Calculated properties

[WC] orthorhombic AlCuNi2 (space group Pmmm, no. 47), (110) surface plane, d_slab = 4.1 Å (remark: doubtful: it includes the strain energy of another functional's geometry): surface energy = 1.87 J/m2
[LDA] Ga4NP2As (space group P3m1), (11-20) surface, 7.4 Å film (remark: doubtful: it includes the strain energy of another functional's geometry): surface energy = 0.52 J/m2
[PET-OMat-S (machine-learned potential)] tetragonal HfPd2Pt (space group I4/mmm, no. 139), (100) surface plane, d_slab = 9.9 Å: surface energy = 1.88 J/m2
[r2SCAN] tetragonal NbRu3TaTi (space group P4mm, no. 99), (110) surface plane, d_slab = 4.3 Å: surface energy = 2.38 J/m2
[PBEsol] orthorhombic AgAl3 (space group Pmmn, no. 59), (100) surface plane, d_slab = 7.3 Å: surface energy = 1.05 J/m2
[PBEsol] NaDySe2 (space group R-3m), (11-20) surface, 4.1 Å film: surface energy = 0.63 J/m2
[vdW-DF-cx] orthorhombic Ca2MgPd2 (space group Immm, no. 71), (100) surface plane, d_slab = 8.6 Å (remark: doubtful: it includes the strain energy of another functional's geometry): surface energy = 1.14 J/m2
[HSE06] Ag2SnSSe2 (space group Cmc21), (010) surface, 7.2 Å film: surface energy = 0.14 J/m2